When subsurface interstitial O under the Si-terminated NbSi2(10-12) surface (the most weakly bound atom of an adsorbed layer of 9.8 O atoms/nm² (10 per cell), with the others left on the surface, most stable site up to 2.15 Å deep) is calculated with rev-vdW-DF2 (remark: the layer reconstructs the surface, and other reconstructions may be lower; metastable, as a structure with another adatom moved lies lower), the vibrational wavenumber of O in the frozen host (lowest of its three modes) is 283 cm⁻¹, the second lowest of the three O normal-mode frequencies in a rigid host is 380 cm⁻¹ and the O vibrational frequency (highest of three modes, frozen lattice) is 775 cm⁻¹.

When interstitial oxygen just below the Al/Ru-terminated (110) surface of RuAl (weakest-bound O at 10.5 atoms/nm² (8/cell), most stable subsurface site at depth ≤ 2.15 Å, others still adsorbed) is calculated with rev-vdW-DF2, the vibrational wavenumber of O in the frozen host (lowest of its three modes) is 359 cm⁻¹, the second lowest of the three O normal-mode frequencies in a rigid host is 429 cm⁻¹ and the O vibrational frequency (highest of three modes, frozen lattice) is 468 cm⁻¹.

We ran r2SCAN meta-GGA on a single O atom inserted into amorphous Cu50Ta50 (one cell, most favorable site, Ta–2.12/2.15/2.17/2.24/2.25/2.31 Å) (remark: a learned potential made the glass) and found that its vibrational frequency ν_min of O (lowest of 3 modes, fixed host) is 358 cm⁻¹, its middle of the three O normal-mode frequencies in a rigid host is 448 cm⁻¹ and its O vibrational frequency (frozen host, highest of three modes) is 512 cm⁻¹.

When the TS for inward diffusion of O into the stepped Rh(211) surface (9.9 oxygen adatoms per square nanometer (7 per cell), all left on the surface but the most weakly bound, which is between its best surface site and its best buried site no deeper than 2.15 Å) is calculated with rev-vdW-DF2 (remark: rough, as the saddle is mainly a motion of other atoms; the saddle leads to a state with another adatom moved), the lower transverse-mode frequency of oxygen in the rigid-lattice approximation is 434 cm⁻¹ and the vibrational wavenumber of O in the frozen host (upper of two modes normal to the path) is 617 cm⁻¹.

When O absorbed at a subsurface interstitial site of the Mo/Si-terminated tetragonal MoSi2(110) surface (weakest-bound O at 5.6 atoms/nm² (3/cell), most stable subsurface site at depth ≤ 2.15 Å, others still adsorbed) is calculated with rev-vdW-DF2 (remark: metastable, as a structure with another adatom moved lies lower), the vibrational wavenumber of O in the frozen host (lowest of its three modes) is 345 cm⁻¹, the second lowest of the three O normal-mode frequencies in a rigid host is 394 cm⁻¹ and the O vibrational frequency (highest of three modes, frozen lattice) is 670 cm⁻¹.

When a single O atom inserted into amorphous Mo36Si18N46 (in one cell, at the most stable site, with nearby atoms Si 1.65, Mo 2.03, Mo 2.08 Å away) is calculated with r2SCAN meta-GGA (remark: a learned potential made the glass), the vibrational frequency ν_min of O (lowest of 3 modes, fixed host) is 369 cm⁻¹, the middle of the three O normal-mode frequencies in a rigid host is 482 cm⁻¹ and the O vibrational frequency (frozen host, highest of three modes) is 782 cm⁻¹.

We ran rev-vdW-DF2 on interstitial O beneath the mixed Si/Ti-terminated (131) surface of C54 TiSi2 (axes a < b < c, the most weakly bound atom of an adsorbed layer of 5.4 O atoms/nm² (4 per cell), with the others left on the surface, most stable site up to 2.15 Å deep) (remark: metastable, as a structure with another adatom moved lies lower) and found that its vibrational wavenumber of O in the frozen host (lowest of its three modes) is 303 cm⁻¹, its second lowest of the three O normal-mode frequencies in a rigid host is 411 cm⁻¹ and its O vibrational frequency (highest of three modes, frozen lattice) is 610 cm⁻¹.

When atomic O on the Ni/Si-terminated NiSi(010) surface (axes b < a < c, the most weakly bound atom of an adsorbed layer of 5.2 O atoms/nm² (3 per cell), with the others left on the surface, most stable site) is calculated with rev-vdW-DF2, the vibrational wavenumber of O in the frozen host (lowest of its three modes) is 221 cm⁻¹, the second lowest of the three O normal-mode frequencies in a rigid host is 432 cm⁻¹ and the O vibrational frequency (highest of three modes, frozen lattice) is 583 cm⁻¹.

We ran rev-vdW-DF2 on subsurface interstitial O under the stepped Ir(211) surface (the most weakly bound atom of an adsorbed layer of 5.5 O atoms/nm² (4 per cell), with the others left on the surface, most stable site 2.15 to 4.3 Å deep) and found that its vibrational wavenumber of O in the frozen host (lowest of its three modes) is 598 cm⁻¹, its second lowest of the three O normal-mode frequencies in a rigid host is 631 cm⁻¹ and its O vibrational frequency (highest of three modes, frozen lattice) is 646 cm⁻¹.